formula & case & method & remark & binding energy (positive if bound) relative to interstitial H 4.0 Å into the amorphous SiO2 (Fermi level at the VBM of amorphous HfO2) [eV] \\
\hline
O vacancy with added H near the amorphous HfO$_{2}$/amorphous SiO$_{2}$ interface & 5.5 angstroms inside the SiO$_{2}$ (amorphous) from interface 1 & hybrid DFT (HSE06) & one site in one model; the passivant doesn't stay bonded at the defect; not checked against measurements & -1.18 \\